First-principles data

K3Po2 (C2/c) by r²SCAN+rVV10 → Fermi-level DOS including spin-orbit effects 0.13 per eV per atom
K3AgCo2F9 (C2/m) by r²SCAN+U → total magnetic moment per atom 0.00 μ_B/atom
La2NiPt6B (R-3m) by DFT-r2SCAN → mean atoms-in-molecules (AIM) basin volume for La 20.0 Å^3, mean atoms-in-molecules (AIM) basin volume for Ni 12.4 Å^3, mean atoms-in-molecules (AIM) basin volume for Pt 20.6 Å^3, mean atoms-in-molecules (AIM) basin volume for B 5.4 Å^3
BiNbO4 (bismuth orthoniobate) (I41/a) by DFT-r2SCAN (remark: elastically unstable) → 16 component of the elastic stiffness tensor in Voigt notation -47.9 GPa